4H-SiC, Ti interstitial, 4H polytype, charge +3, spin 1/2, about Cs symmetry, nucleus: Si with 4 C at 1.84 to 1.97 Å and 1 Ti at 2.54 Å, 2.54 Å from the atom with the most spin by PBEsol on HSE06 geometries (remark: a mean over unlike nuclei or directions; the isotropic part lacks core polarization) => ²⁹Si Fermi contact term 0.90 MHz, ²⁹Si dipolar hyperfine coupling T (A∥ = a$_{iso}$ + 2T) 0.26 MHz
c-Si, C interstitial next to As on a lattice site, charge 0, spin 1/2, about Cs symmetry, nucleus: Si with 4 Si at 2.35 to 2.36 Å, 3.32 Å from the atom with the most spin, mean of 2 alike by r2SCAN on HSE06 geometries (remark: sensitive to the k-mesh; the isotropic part lacks core polarization) => ²⁹Si Fermi contact term -34.3 MHz, ²⁹Si dipolar hyperfine coupling T (A∥ = a$_{iso}$ + 2T) -4.36 MHz
β-Si$_{3}$N$_{4}$ (P6$_{3}$/m, hexagonal), Ti incorporated on the Si sublattice, charge -2, spin 1, about Cs symmetry, nucleus: Si with 4 N at 1.67 to 1.76 Å, 3.32 Å from the atom with the most spin, mean of 2 alike by PBEsol on HSE06 geometries (remark: the isotropic part lacks core polarization) => ²⁹Si Fermi contact term -20.2 MHz, ²⁹Si dipolar hyperfine coupling T (A∥ = a$_{iso}$ + 2T) -0.44 MHz
α-quartz SiO$_{2}$, N incorporated on the O sublattice next to As incorporated on the Si sublattice, charge +1, spin 1/2, about C1 symmetry, nucleus: Si with 3 O at 1.59 to 1.60 Å and 1 N at 1.76 Å, 1.76 Å from the atom with the most spin by DD-PBE0 on HSE06 geometries (remark: the isotropic part lacks core polarization) => ²⁹Si Fermi contact term 34.0 MHz, ²⁹Si dipolar hyperfine coupling T (A∥ = a$_{iso}$ + 2T) -0.15 MHz
sinoite (Si$_{2}$N$_{2}$O), N vacancy next to antisite O on the N sublattice, charge +1, spin 1/2, about C1 symmetry, nucleus: Si with 1 O at 1.62 Å and 2 N at 1.71 to 1.73 Å, 3.31 Å from the atom with the most spin by HSE06 hybrid DFT (remark: this charge is never the stable one; the isotropic part lacks core polarization) => ²⁹Si Fermi contact term -240 MHz, ²⁹Si dipolar hyperfine coupling T (A∥ = a$_{iso}$ + 2T) -18.7 MHz